* α-quartz silicon dioxide, Cu–C complex (Cu_i–C_O), charge +1, spin 1, about C1 symmetry, nucleus: O with 2 Si at 1.64 to 1.68 Å and 1 Cu at 2.05 Å, 2.6 Å from the atom with the most spin: DD-PBE0 on HSE06 geometries (remark: the ground state is unsure) isotropic ¹⁷O hyperfine coupling a -25.6 MHz, axial ¹⁷O hyperfine coupling b (A∥ = a + 2b) -5.56 MHz, net spin on the atom (in its Voronoi cell) 0.065 electrons
* monoclinic hafnia (P21/c, #14), Cr substituting for Hf (CrHf), charge -1, spin 3/2, about C1 symmetry, nucleus: O with 1 Cr at 2.09 Å and 3 Hf at 2.13 to 2.24 Å, 2.09 Å from the atom with the most spin: HSE06 isotropic ¹⁷O hyperfine coupling a 2.31 MHz, axial ¹⁷O hyperfine coupling b (A∥ = a + 2b) 0.77 MHz, quadrupole coupling eQVzz/h of ¹⁷O -1.75 MHz, field-gradient asymmetry η 0.30, net spin on the atom (in its Voronoi cell) 0.007 electrons, net s spin on the atom (in its PAW sphere) -0.001 electrons
* α-aluminum oxide (R-3c, #167), O interstitial (O_i), charge +2, spin 1, about C1 symmetry, nucleus: O with 4 Al at 1.87 to 2.02 Å, 2.19 Å from the atom with the most spin: DD-PBE0 on HSE06 geometries (remark: a lower, rearranged state exists; the ground state is unsure) isotropic ¹⁷O hyperfine coupling a -15.7 MHz, axial ¹⁷O hyperfine coupling b (A∥ = a + 2b) -14.2 MHz, quadrupole coupling eQVzz/h of ¹⁷O -1.10 MHz, net spin on the atom (in its Voronoi cell) 0.158 electrons